Calculations on tin platinum sulfide (SnPtS₄) in No. 164 (at 2 GPa) with PBE0 yield a calculated band gap Eg of 2.0 eV.